| Crystal | Symmetry | System | Method | Result |
|---|---|---|---|---|
| Ga3PSb2 | R3 | neutral Ga on the Sb site (GaSb) (site 2 of 2), 24-atom cell | DFT-LDA | theoretical gap between filled and empty levels 0.000 eV |
| AgCuHgGeSe4 | I-4 | - | SG4 | theoretical gap between filled and empty levels 0.000 eV |
| Ga4Al2P3Sb3 | P3m1 | In replacing Ga (InGa) (site 4 of 4), 1 in 12 | DFT (r2SCAN) | theoretical gap between filled and empty levels 0.027 eV |
| RbKZnGe | Amm2 | Pb substituting for K, 1 in 8 | optPBE-vdW | theoretical gap between filled and empty levels 0.000 eV |
| ordered Hf0.5Zr0.5STe | - | 2D sheet | hybrid DFT (HSE06) | theoretical gap between filled and empty levels 0.176 eV |
| BaSi2 (barium silicide) | Pnma | Be replacing Si (BeSi) (site 3 of 3), 1 in 16 | mBEEF | theoretical gap between filled and empty levels 0.051 eV |
| Sn2GeSi2 | P1 | neutral Si vacancy (site 3 of 4), 30-atom cell | DFT (r2SCAN) | theoretical gap between filled and empty levels 0.000 eV |
| 2H-gallium monosulfide | - | Fe replacing Ga (FeGa), 1 in 16 | RS-DDH | theoretical gap between filled and empty levels 1.188 eV; net spin moment of the cell 5 μB; largest spin moment on one atom 3.708 μB |
| trigonal Se | P3121 | Ag substituting for Se, 5.56% Ag | vdW-DF2 | theoretical gap between filled and empty levels 0.000 eV |
| K2PbHfSe4 | P2/m | neutral K-on-Pb antisite, 32-atom cell | DD-RSH-CAM | theoretical gap between filled and empty levels 0.000 eV |
| Bi2MoO6 | P42/mnm | Sn substituting for Bi, 25% Sn | hybrid DFT (HSE06) | theoretical gap between filled and empty levels 0.000 eV |
| ordered In0.5Al0.5P0.25As0.75 | P-4m2 | Sn replacing P (SnP), 1 in 4 | TASK | theoretical gap between filled and empty levels 0.000 eV |
| Ga4Al2N5P | Cm | neutral P-on-Ga antisite (site 4 of 4), 36-atom cell | DFT (PBEsol) | theoretical gap between filled and empty levels 0.347 eV |
| ordered HgSe0.2Te0.8 | Cm | Ag replacing Hg (AgHg) (site 5 of 5), 1 in 15 | DFT (r2SCAN) | theoretical gap between filled and empty levels 0.000 eV |
| TiS2 | - | sheet | rev-vdW-DF2 | theoretical gap between filled and empty levels 0.000 eV |
| ScGeTaO6 | P42nm | Ti replacing Sc (TiSc), 1 in 4 | HSE12 | theoretical gap between filled and empty levels 2.437 eV; net spin moment of the cell 1 μB; largest spin moment on one atom 0.804 μB |